RbPt2IrSe6 in C2/m by DFT-HSE06 => calculated least direct gap 2.00 eV